Simulation summary

BSE on r2SCAN run on Si2PF11 [Cm], element: P finished: depth of the P K edge's first peak under the conduction band by the Bethe-Salpeter equation = 6.7 eV, linear dichroism of the P K edge = 1.895 Mb